* gaseous WF2I4: ωB97X-D3(BJ) dipole moment 1.29 D
* gaseous Ru(C2H5)Cl3: ωB97X-D3(BJ) (remark: a ground state's spin is unsure) dipole moment 3.15 D
* gaseous Ga(NH2)F2: ωB97X-D3(BJ) dipole moment 3.28 D
* gaseous RhH2Br(CO)3: ωB97X-D3(BJ) dipole moment 4.41 D
* gaseous Ni(Me-amd)(NH2NH), Me-amd: N,N'-dimethylacetamidinate: ωB97X-D3(BJ) dipole moment 1.94 D
* gaseous Os(C8H10O)(acac)2 (C8H10O has SMILES C1=CC2CC=CC(C1)O2), of the crystal in space group P-1, Z = 2 (primitive cell), hypothetical packing adopted from the Ru analogue: rev-vdW-DF2 dipole moment 4.27 D, lowest harmonic wavenumber 23 cm-1, mean Os-O bond length 2.087 Å, mean Os-C bond length 2.168 Å
* gaseous Pt(OH)(dmap), name: (1-dimethylamino-2-propoxo)(hydroxo)platinum: ωB97M-V without VV10//ωB97X-D3(BJ) dipole moment 6.50 D
* gaseous TiCp(OH)Cl2: ωB97X-D3(BJ) dipole moment 3.13 D
* gaseous Co((CH3)3CNH)Cl: ωB97X-D3(BJ) dipole moment 4.58 D
* gaseous Ru(CH2CHCH2)(SiH3)(cod), cod: 1,5-cyclooctadiene: ωB97X-D3(BJ) dipole moment 3.06 D
* gaseous Mo(CH2CHCH2)3Cl: ωB97X-D3(BJ) dipole moment 3.99 D
* gaseous Hg2I4, the dimer of HgI2, from the crystal with space group P42/nmc, 8 formula units per primitive cell: rev-vdW-DF2 dipole moment 0.00 D, lowest harmonic wavenumber 7 cm-1
* gaseous PMe2(OiPr), name: isopropoxydimethylphosphine: ωB97M-V without VV10//ωB97X-D3(BJ) dipole moment 0.31 D
* gaseous Os(C5Me5)(C6H9O) (C6H9O has SMILES C=C(C)C=C(C)[O-]), from the crystal with space group P212121, 4 formula units per primitive cell, hypothetical packing copied from the Ru analogue: rev-vdW-DF2 dipole moment 3.18 D, mean Os-O bond length 2.174 Å, mean Os-C bond length 2.197 Å
* gaseous PtH(GeH3)Cl2(CO)2: ωB97X-D3(BJ) dipole moment 5.00 D
* gaseous RhBrCl2: ωB97X-D3(BJ) (remark: a ground state's spin is unsure) dipole moment 2.35 D
* gaseous Tl4(OtBu)4, from the crystal, s.g. P-43n, 8 f.u./primitive cell: rev-vdW-DF2 dipole moment 0.00 D, mean Tl-O bond length 2.518 Å
* gaseous Rh(SiH2Cl)(acac)(cod)Cl, acac: acetylacetonate, cod: 1,5-cyclooctadiene: ωB97X-D3(BJ) (remark: a species has a lower, rearranged form) dipole moment 5.24 D